Calculated properties

Within r²SCAN+rVV10, the reaction B-N + HBr → B-Br + H-N of one molecule with one B-N bond in amorphous SiBCN (hydrogen content 8 at.%, cell composition Si28B24N54C8H10) (averaged over 2 representative bonds) (remark: barely checked against measurements; the glass is a bond-switching model; this glass's gap and easiest reactions may be those of defects; probably about 0.2 eV too low, to judge by coupled cluster on molecules; many such bonds gave no path; the molecule may have easier ways to react; at some sites the attacked bond doesn't fully break) is found to have a transition-state energy relative to the gas-phase molecule and pristine glass of 2.33 eV and an E_a (from the molecule's lowest state next to the bond) of 1.61 eV. Within r2SCAN meta-GGA, an O atom (bonded to 3 Ga; 2.74 Å from the defect) at interstitial H (charge -1; as H on metal; nearest metals Ga at 1.7 Å, Ga at 1.9 Å, Ga at 2.7 Å, Ga at 3.3 Å and Ga at 3.4 Å) in amorphous ternary oxide containing gallium and zinc in a mole ratio of 5 to 1 (remark: not checked against measurements; a learned potential made the glass; usually not the lowest form at this charge; without the cell's charged background, about 0.2 eV higher per unit of positive charge; with the core hole its sign may differ) is found to have an initial-state O 1s core-level binding energy shift relative to the O average in the defect-free film of 0.04 eV and a defect-induced initial-state shift in the O 1s binding energy of the same atom of -0.02 eV. Within B3LYP-D4/C-PCM, the intermediate in the aqueous cleavage of the Si-O bond of Si(OH)3-OC(O)CH3 (a cluster model of deposited SiO2) by acid hydrolysis with H3O⁺ (3 further explicit waters, etchant at 1 mol/L, associative path; at this point: adduct) is found to have a distance between the central Si and the leaving O of 1.948 Å. Within r²SCAN+rVV10//rev-vdW-DF2, the reaction Ru(C2H5)Cp(CO)2* → Ru(C2H5)(CO)2* + (Cp)* on Ru(10-15) precovered with 4.1 C2H5 per nm² (1.69 nm² cell) (remark: the same calculation in rev-vdW-DF2 missed its lab check on clean surfaces' barriers; the barrier may be far too high, as the path may not begin at the reactant's lowest pose; the saddle has no imaginary mode on a rigid slab; DFT didn't follow the whole path) is found to have a transition-state energy relative to the adsorbed reactant of 1.21 eV. Within DD-PBE0 on HSE06 geometries, Y-site Zr in cubic Y2O3 (charge 0, spin 1/2, on the Y site with 6 O at a mean 2.28 Å, about C3 symmetry, nucleus: Y with 6 O at 2.24 to 2.34 Å, 3.81 Å from the atom with the most spin, mean of 3 alike) is found to have a Voronoi spin population of the atom of 0.050 electrons. The reaction S-S + H2O → S-OH + H-S of one molecule with one S-S bond in a-GeS2 (at one 2.05 Å bond picked for a low product, with the attacked S bonded to 2 S, and the leaving S to 1 S and 1 Ge at an angle of 98° to the bond, in the product) was studied in r²SCAN+rVV10 (remark: a learned potential made the glass), where its internuclear distance r(S–S), attacked atom to leaving atom equals 3.36 Å, its interatomic distance from the attacked S center to the O of the reacting molecule equals 1.65 Å, its distance d(O–H) between the molecule's O and the H being transferred equals 5.40 Å and its S(leaving)–H(transferred) distance equals 1.35 Å. Ni at a substitutional site in diamond cubic Si (Fd-3m) was studied in DD-RSH-CAM, where its shortest Ni–Si bond length, q = +1 equals 2.41 Å and its off-centre displacement of the Ni atom at charge +1 equals 0.17 Å. Within LAK on r²SCAN geometries, an In atom (neighbours O at 2.03, 2.15, 2.19 and 2.26 Å; H at 1.78 Å; nearest metal Zn at 3.00 Å; 1.78 Å from the defect) at an O vacancy with one H 2.5 Å away (charge 0; as H on metal; the missing O was bonded to 1 In, 1 Ga and 2 Zn; the metals nearest to the vacant site are Ga at 1.8 Å, Zn at 2.1 Å, In at 2.4 Å, Zn at 2.5 Å and Ga at 3.3 Å) in amorphous In-Ga-Zn oxide (In:Ga:Zn = 1:1:4) (remark: not checked against measurements; a learned potential made the glass; the isotropic part lacks core polarization; this form is never the stable one in HSE06) is found to have a ¹¹⁵In isotropic hyperfine coupling constant of -68.3 MHz, a ¹¹⁵In hyperfine coupling tensor principal component (smallest in magnitude) of -61.4 MHz, an A_mid(¹¹⁵In) (hyperfine principal value of intermediate magnitude) of -71.1 MHz and a principal value of A(¹¹⁵In) with the largest magnitude of -72.4 MHz. The reaction La-O + NH3 → La-NH2 + H-O of one molecule with one La-O bond in a-La2O3 (for a single typical 2.46 Å bond, target La 7-fold coordinated by O, leaving O 4-fold by La at 104°, 106° and 135° to the bond) was studied in rev-vdW-DF2 on r²SCAN+rVV10 geometries (remark: the same calculation in r2SCAN+rVV10 missed its lab check on reaction energies; a learned potential made the glass; other bonds change too; the search is unsure in glasses with a metal; the attacked bond doesn't fully break; includes a lasting rearrangement of the glass), where its net reaction energy E_rxn (reference: molecule in vacuum and empty glass matrix, negative values favorable) equals 0.45 eV. The reaction O-Mn(EtCp)* + H2 → O-MnH* + EtCpH (co-reactant's ligand exchange; following O-H* + Mn(EtCp)2 → O-Mn(EtCp)* + EtCpH; the grafted Mn is bonded to one O and one OH of the surface) on α-cristobalite SiO2(101) with single silanols (one OH per surface Si) at 4.9 per nm² (1.63 nm² slab cell) was studied in ωB97M-V//r²SCAN+rVV10 (remark: r2SCAN+rVV10 missed its lab check on barriers), where its transition-state energy relative to the adsorbed state equals 1.26 eV, its apparent barrier referenced to separated reactants equals 1.17 eV, its reverse activation barrier measured from the adsorbed final state equals 0.82 eV and its overall energy barrier including desorption (largest rise from any state to a later one) equals 1.35 eV. Within r²SCAN+rVV10 on rescaled r²SCAN geometries, one carbon atom captured by a single vacancy in Hf (P63/mmc) (vacancy creation plus C insertion beside 6 Hf, CH4 dissociating to supply C and give off H2) (remark: not checked against measurements; a site further from the vacancy may bind it more) is found to have a solution energy E_sol excluding zero-point energy of 1.80 eV and an energy of dissolution (r2SCAN ZPVE included) of 1.24 eV. gaseous LaH(iPr)2 (name: hydridodiisopropyllanthanum) was studied in binary-encounter-Bethe (BEB) theory on Hartree-Fock orbitals with an ωB97M-V threshold (remark: not checked against measurements), where its peak electron-impact TICS equals 23.3 Å² and its electron energy at the peak of the ionisation cross section equals 68 eV. one added water molecule (whole or as two hydroxyls) in amorphous In-Ga oxide (In:Ga = 3:1) (at a site beside a void where it rests at charge 0 as two hydroxyls, with O bonded to In at 2.06 Å, In at 2.16 Å, and O bonded to In at 2.17 Å, In at 2.21 Å) was studied in HSE06 (relaxed in HSE06) (remark: a learned potential made the glass; not checked against measurements, and a related check on crystals missed; one site in one model; includes a lasting rearrangement of the glass), where its ΔE(molecule → 2 OH) equals -0.55 eV. adsorbed CH2C on the Al-terminated ZrAl3(110) slab in the D0₂₃ structure was studied in rev-vdW-DF2, where its net Bader charge of the adsorbate equals -1.81 e, its adsorption-induced work function shift Δφ for a surface area of 1.47 nm² per adsorbate equals 0.00 eV and its ω_max of the adsorbate (harmonic) equals 2947 1/cm. an interstitial H atom near the interface of HfO2 with GaAs(110) (0.2 Å into the GaAs from interface 2, the lower (110) face of GaAs against HfO2, bonded to 1 O at charge +1, bonded to 2 Hf at charge -1) was studied in HSE06 hybrid DFT (remark: one site in one model; one charge is only metastable; this method missed its lab check; includes rebonding), where its vertical transition level relative to the valence band maximum of GaAs, q = 0 → +1 equals -0.09 eV, its E_relax after vertical transition (0 → +1) equals 1.59 eV and its offset ΔQ of the potential energy minima in the configuration coordinate diagram, +1/0 equals 7.4 amu^½ Å. vapor-phase SiHCl insertion into a bond of Al(CH3)3 producing Al(SiHClCH3)(CH3)2 was studied in ωB97X-D3(BJ) (remark: an atom bridges the metal and another atom in the product), where its reaction entropy ΔS_r (298 K, 1 bar) equals -164.3 J/(mol K) and its zero-point energy difference (products minus reactants) equals 14.6 kJ/mol. Within DFT (PBEsol), Ni3Al (Pm-3m) (L12-ordered, fully relaxed [100] tensile test) (remark: past the first instability in PBEsol) is found to have a strain perpendicular to both the pulling direction and [010] at 27.5% axial extension of -5.6 %, a strain perpendicular to both the pulling direction and [010] at 30% axial extension of -5.7 %, a strain perpendicular to both the pulling direction and [010] at 32.5% axial extension of -5.9 %, a strain perpendicular to both the pulling direction and [010] at 35% axial extension of -6.1 %, a strain perpendicular to both the pulling direction and [010] at 37.5% axial extension of -6.3 % and a strain perpendicular to both the pulling direction and [010] at 40% axial extension of -6.4 %. hexagonal wurtzite CdS (P6₃mc) containing 5.5×10²⁰ Br per cm³ on S sites, 2.78% of them (periodic doping with neutral atoms, cell held at the pristine r2SCAN+rVV10 size and shape) was studied in r2SCAN meta-GGA (remark: not checked against measurements), where its ⟨Δa/a⟩ expected on full cell relaxation equals 0.370 %, its fractional change in the c lattice constant if the supercell were relaxed equals 0.490 %, its relative linear expansion perpendicular to c expected on cell optimization equals 0.310 %, its linear lattice dilation per unit dopant density equals 6.68 Å^3 and its calculated lattice-strain contribution to the doping-induced band gap change equals -0.031 eV. solid Ti2(C11H17)2F6 (C11H17 has SMILES CCc1c(C)c(C)[c-](C)c1C) (molecular solid, P21/c, 8 f.u. per primitive cell) was studied in rev-vdW-DF2, where its d_avg(Ti–F) equals 1.934 Å, its d_avg(Ti–C) equals 2.365 Å, its mean bridged Ti–Ti separation equals 3.321 Å, its intermolecular d_min(F···H) equals 2.26 Å, its intermolecular d_min(C···H) equals 2.60 Å and its closest intermolecular C···C contact equals 3.30 Å. The etch reaction SnO2(s) + 4 CH3SH(g) → Sn(SCH3)4(g) + 2 H2O(g) of bulk SnO2 (P42/mnm) was studied in rev-vdW-DF2//r²SCAN+rVV10 (remark: only r2SCAN+rVV10 has a lab check's verdict), where its energy of the overall reaction per atom removed equals -0.13 eV. Within r²SCAN+rVV10//rev-vdW-DF2, the reaction NH3* → NH2* + H* on Ir(111) precovered with 1.9 hfac per nm² (1.61 nm² cell, hfac: hexafluoroacetylacetonate) (remark: the same calculation in rev-vdW-DF2 missed its lab check on clean surfaces' barriers; the clean surface's cell may differ in width) is found to have a TS energy shift, covered minus clean surface, gas-referenced of 0.05 eV. An O atom (bonded to 4 In; 2.53 Å from the defect) at an O vacancy holding two H (charge 0; as two H on metals; the missing O was bonded to 1 In and 3 Zn; nearest metals Zn at 1.8 Å, In at 1.8 Å, Zn at 2.2 Å, Zn at 2.7 Å and In at 3.2 Å) in amorphous ternary oxide containing indium and zinc in a mole ratio of 1 to 2 was studied in r2SCAN meta-GGA (remark: such values missed their lab check; a learned potential made the glass), where its NQCC C_Q for ¹⁷O equals -1.93 MHz and its asymmetry parameter η of the electric field gradient tensor equals 0.41. The etch step (*Ge)GeBr3 + HCl(g) → *GeH + GeBr3Cl(g) (HCl breaking the last Ge-Ge back bond) on H-terminated Ge(111) (one H per surface Ge atom) (periodic slab with a lateral area of 1.25 nm²) was studied in transition-state theory on r²SCAN+rVV10 (remark: this method missed its lab check on barriers; a barrierless path may exist), where its decadic logarithm of the barrier-crossing frequency per vacant site in s⁻¹ from the gas at 1 Torr and 25 °C equals -31.0, its decadic logarithm of the barrier-crossing frequency per vacant site in s⁻¹ from the gas at 1 Torr and 250 °C equals -16.4, its decadic logarithm of the barrier-crossing frequency per vacant site in s⁻¹ from the gas at 1 Torr and 600 °C equals -8.5, its base-10 logarithm of the first-order rate constant in s⁻¹ for reaction of the adsorbed reactant at 25 °C equals -25.8 and its base-10 logarithm of the first-order rate constant in s⁻¹ for reaction of the adsorbed reactant at 250 °C equals -9.7. Within ωB97X-D3(BJ), the reactant complex of the gas-phase reaction Hf(CH3O)(MeCp)2(CH3) + B(OH)(OSiH3)2 → Hf(OB(OSiH3)2)(CH3O)(MeCp)2 + CH4 (singlet; second reactant: a molecular model of boron's hydroxyl; surface modeled: silica) is found to have a r(H–C) for the bond made in the reaction of 2.69 Å and a MBO of the H–C bond that forms in the reaction of 0.00. vapor-phase GeH2 insertion into a bond of AlF3 producing Al(GeH2F)F2 was studied in PW6B95-D3(BJ)//ωB97X-D3(BJ) (remark: the same calculation in ωB97M-V missed its lab check on activation energies), where its singlet TS enthalpy at 298 K with respect to the isolated reactants (step 2 of 2) equals -53.2 kJ/mol. Within r²SCAN ΔSCF, In-site Hf neighboring interstitial F in cubic In2O3 (charge 0, on the In site with 6 O at 2.13 to 2.23 Å, atom: O with 1 Hf at 2.06 Å, 3 In at 2.08 to 2.62 Å and 1 F at 2.38 Å, 2.1 Å from the defect) (remark: such values missed their lab check) is found to have an O 1s core-electron binding energy shift (ΔCEBE) relative to the pristine lattice of -0.41 eV, an initial-state component of the oxygen 1s XPS chemical shift, referenced to the defect-free host of -0.60 eV and a final-state relaxation contribution to the O 1s BE shift from the perfect-lattice value of 0.19 eV. dissociative electron ionisation of an isolated SbCl2(NiPr2) molecule into SbCl2⁺, neutral NiPr2 and 2 outgoing electrons was studied in B2GP-PLYP-D3(BJ)//ωB97X-D3(BJ) (remark: not checked against measurements), where its 0 K thermochemical threshold energy equals 10.75 eV. Within r²SCAN+rVV10//rev-vdW-DF2, the reaction Rh(C2H4)2(acac)* → Rh(C2H4)(acac)* + C2H4* on Rh(211) precovered with 4.5 Si per nm² (1.78 nm² cell, acac: acetylacetonate) (remark: the same calculation in rev-vdW-DF2 missed its lab check on clean surfaces' barriers; the slab's lower magnetic state isn't used) is found to have a transition-state energy relative to the adsorbed reactant of 0.80 eV and a transition-state energy relative to the gas-phase reactant of -2.97 eV. polar orthorhombic HfO2 (space group 29) with cation-site La at 6.25% and compensating O vacancies on 1.56% of the O sublattice (epitaxially strained to the (001) plane of the polar phase at +1% biaxial strain, in its own lowest-energy orientation, single Hf30La2O63 SQS) was studied in r²SCAN+rVV10, where its cell volume normalised by the number of cation sites equals 34.01 Å^3 and its average in-plane normal stress, (σ_1 + σ_2)/2, tension positive equals 1.9 GPa. Within r²SCAN+rVV10, the reaction Zn-O + H2 → Zn-H + H-O of one molecule with one Zn-O bond in a-Zn2SiO4 (a 2.01-Å bond chosen so that the product is low in energy, with 5 O on the attacked Zn and 1 Si plus 2 Zn on the leaving O at 95° and 140° to the bond) (remark: not checked against measurements; a learned potential made the glass; the search is unsure in glasses with a metal) is found to have a ΔE(free molecule + empty glass → pre-reaction complex) of -0.13 eV. Within RPBE on r²SCAN geometries, V solute in MoSi2 (I4/mmm) (element-rich limits at μ_i = μ_i(pure element) or where a vacancy formation energy reaches zero, other compounds neglected) (remark: the same calculation in r2SCAN missed its lab check; may not be converged with the cell's size; this route is in doubt) is found to have an activation energy for Mo-vacancy-mediated diffusion at equilibrium under Mo-rich conditions, referenced to the most stable site of 9.40 eV and a Q (V_Mo mechanism, equilibrium, Si-rich, from the most stable site) of 8.02 eV. An In atom (bonded to 5 O; 3.77 Å from the defect) at an O vacancy (charge 0; the missing O was bonded to 3 In; nearest metals In at 1.7 Å, In at 1.9 Å, In at 2.0 Å, In at 3.6 Å and Zn at 3.7 Å) in a-In–Ga–Zn–O with cation ratio In:Ga:Zn = 3:1:1 was studied in r2SCAN meta-GGA (remark: not checked against measurements; a learned potential made the glass; with the core hole its sign may differ), where its initial-state In 1s core-level binding energy shift relative to the In average in the defect-free film equals 0.05 eV and its defect-induced initial-state shift in the In 1s binding energy of the same atom equals 0.03 eV.